First-principles data

| Crystal | Space group | System | Method | Remark | Electron affinity [eV] | expt. |
|---|---|---|---|---|---|---|
| YInSSe2 | - | sheet | PBEsol | doubtful | 5.30 | - |
| AlAs (aluminium arsenide) | - | (110) surface slab, thickness of about 14 Å, with substitution of the outermost As by Sb | PBE | - | 4.42 | - |
| wurtzite AlP | P63mc | (10-10) surface, 16.7 Å film | HSE06 | - | 3.62 | - |
| SnPb$_3$O$_4$ | Pm | atomically thin sheet, 2 layers thick | LDA | doubtful | 3.63 | - |
| β-platinous iodide (0 1 0) | - | 8.5 Å slab | HSE06 | doubtful: the step to a band edge, which was taken from another method's bands, may not hold here | 4.97 | - |
| α-elemental tin (1 1 1) | Fd$\bar{3}$m | film thickness: 3.8 Å, termination: H | optB88-vdW | - | 4.72 | - |
| ordered Al$_{0.5}$Ga$_{0.5}$As (0 1 0) | Cm | 4.0 Å slab | AM05 | - | 3.50 | - |
| ordered Cd$_{0.5}$Zn$_{0.5}$O (1 0 0) | Pmn2$_1$ | 10.2 Å slab | PBE+U | - | 4.98 | - |
| CrSBr (chromium thiobromide) | Pmmn | atomically thin sheet, layer number N = 1 | rev-vdW-DF2 | - | 5.50 | - |
| ordered BiSbSe$_{1.5}$S$_{0.5}$Te | Pm | atomically thin sheet, 2 layers thick | PBE+D3 | doubtful | 4.65 | - |
| Bi$_2$Li$_9$Sb (0 0 1) | Immm | 21.0 Å slab | HSE06@PBE | - | 3.10 | - |
| SnSi$_2$Ge$_3$ (0 1 0) | Imm2 | film thickness: 6.1 Å, termination: H | LAK | - | 2.97 | - |
| HfSe$_2$ (hafnium(IV) selenide) | - | atomically thin sheet | LDA | - | 5.88 | - |
| alpha-tin(II) oxide | P4/nmm | atomically thin sheet, 4 layers thick | LDA | - | 4.18 | SnO (P4/nmm): electron affinity = 3.8 eV (printed film about 4 nm thick, UPS) |
| PbS (lead monosulfide) | - | atomically thin sheet | WC | - | 2.88 | - |
| AgP$_2$BiS$_6$ | - | atomically thin sheet | PBEsol | doubtful | 4.23 | - |
| BiSb3Se3Te3 | - | neutral Se-on-Te antisite (site 3 of 3) in a sheet, 20-atom cell | PBE | doubtful | 4.67 | - |
| ordered Bi$_2$Te$_{0.5}$S$_{2.5}$ | - | atomically thin sheet | HSE06 | - | 5.14 | - |
| Li$_3$Cl$_2$I (1 1 0) | I4/mmm | 8.2 Å slab | PBE0@PBE | - | 1.01 | - |
| ZnO | P42/mnm | (110) surface, 13.7 Å film | r2SCAN | - | 4.63 | ZnO (wurtzite, P63mc): electron affinity = 4.57 eV (298 K) |
| InTl$_5$I$_6$ | - | atomically thin sheet | PBE | doubtful | 2.58 | - |
| ordered Ge$_{0.5}$Si$_{0.5}$O$_2$ (1 0 0) | Pmn2$_1$ | 8.4 Å slab | HSE06@PBE | - | 5.30 | - |
| α-copper indium selenide (1 1 0) | - | 4.1 Å slab | MS2 | - | 3.88 | CuInSe2 (chalcopyrite, I-42d): electron affinity = 4.7 eV |
| ordered AgTa$_{0.5}$Nb$_{0.5}$O$_3$ (11$\bar{2}$0) | R$\bar{3}$ | 8.2 Å slab | LDA | - | 4.64 | - |